First-principles data

BaAgInP2 (C2/m), neutral P vacancy (3-fold site), 30-atom cell, from the pure elements
functional: SCAN+rVV10
remark: doubtful: it includes the strain energy of another functional's geometry
formation energy: 1.35 eV

CaYRhPd (F-43m), neutral Pd vacancy, 32-atom cell, from the pure elements
functional: PBEsol
formation energy: 1.35 eV

LiH2SeI (Pmma), neutral I vacancy, 40-atom cell, from the pure elements
functional: MACE-MPA-0 (machine-learned potential)
formation energy: 1.59 eV

TaPd9Ga2 (P4/mmm), neutral antisite Pd on the Ga sublattice, 48-atom cell, from the pure elements
functional: r²SCAN+SOC
remark: doubtful: it includes the strain energy of another functional's geometry
formation energy: 2.05 eV

Sc6In2N (Fm-3m), neutral In vacancy, 36-atom cell, from the pure elements
functional: PBEsol
formation energy: 3.83 eV

Pt6AuIn (P4/mmm), neutral Pt-on-In antisite, 32-atom cell, from the pure elements
functional: mBEEF
remark: doubtful: it includes the strain energy of another functional's geometry
formation energy: 1.66 eV

Ti4C2AsP (P-6m2), neutral interstitial Ti, 32-atom cell, from the pure elements
functional: r²SCAN+D3(BJ)
formation energy: 3.63 eV

FeCoSn4 (I422), neutral antisite Sn on the Fe sublattice, 24-atom cell, from the pure elements
functional: BEEF-vdW
remark: doubtful: it includes the strain energy of another functional's geometry
formation energy: 2.15 eV

LaNi6Si4 (P-6m2), neutral Ni vacancy (12-fold site), 33-atom cell, from the pure elements
functional: r²SCAN+rVV10
formation energy: 1.55 eV

ordered Sr0.5Ca0.5RuGe (P4mm), neutral Ca vacancy, 24-atom cell, from the pure elements
functional: PBEsol
formation energy: 2.50 eV

NiAl3 (Pmmm), neutral Ni-on-Al antisite (next to 10 Al and 2 Ni), 32-atom cell, Ni-rich
functional: PBEsol
remark: doubtful
formation energy: -1.53 eV

Ca3Au9Sn2 (C2/m), neutral Au vacancy (next to 4 Au and 4 Sn), 28-atom cell, from the pure elements
functional: PBEsol
formation energy: 0.75 eV

In5Al2P4Sb3 (Cm), neutral antisite In on the Al sublattice (next to 4 P), 42-atom cell, from the pure elements
functional: optB88-vdW
remark: doubtful: it includes the strain energy of another functional's geometry
formation energy: 0.66 eV

MgMn2Cl6 (C2/m), neutral Mg vacancy, 36-atom cell, from the pure elements
functional: HSE06
remark: not the ground state; doubtful: it includes the strain energy of another functional's geometry
formation energy: 6.61 eV

ordered Ta0.5Nb0.5As0.125P0.875 (Cm), neutral Nb vacancy (site 4 of 4), 32-atom cell, from the pure elements
functional: HSE06
remark: doubtful: it includes the strain energy of another functional's geometry
formation energy: 5.28 eV

ordered BaIn0.5Ga3.5 (P-4m2), neutral antisite In on the Ga sublattice (site 2 of 5), 30-atom cell, from the pure elements
functional: PBEsol
formation energy: 0.19 eV